Calculated properties

Calculations on In4As3N (Pm-3m) with SevenNet-0 (machine-learned potential) (remark: doubtful: the cell and its end members may not have kept one structure) yield an energy of mixing from InN and InAs in the Fm-3m structure of 292.1 meV/atom. With SevenNet-0 (machine-learned potential), we obtain for In4AsN3 (Pm-3m) (remark: doubtful: the cell and its end members may not have kept one structure) an energy of mixing from InN and InAs in the Fm-3m structure of 476.0 meV/atom.